First-principles data

[HSE06 on r2SCAN geometries] amorphous In-Zn mixed oxide with a molar In-to-Zn ratio of 1:3, Zn atom (bonded to 4 O; 3.96 Å from the defect) at interstitial H (charge -1; as a hydroxyl; nearest metals Zn at 2.4 Å, Zn at 2.9 Å, In at 2.9 Å, Zn at 2.9 Å and In at 3.0 Å) (remark: such values missed their lab check; a learned potential made the glass; it may ionize in a larger cell; metals trap two of the electrons, and in HSE06 such forms are almost never as stable as charge +1; includes a lasting rearrangement of the glass; the sign means little, as η is near 1): quadrupole coupling C_Q of ⁶⁷Zn = -17.5 MHz
[r²SCAN] amorphous Ga-Zn mixed oxide with a molar Ga-to-Zn ratio of 1:5, Zn atom (bonded to 5 O; to 4 O without the defect; 2.48 Å from the defect) at interstitial H (charge +1; as a hydroxyl; nearest metals Zn at 2.5 Å, Zn at 2.6 Å, Zn at 2.6 Å, Zn at 2.7 Å and Zn at 2.7 Å) (remark: such values missed their lab check; a learned potential made the glass; includes a lasting rearrangement of the glass; the sign means little, as η is near 1): quadrupole coupling C_Q of ⁶⁷Zn = -6.8 MHz, field-gradient asymmetry η = 0.90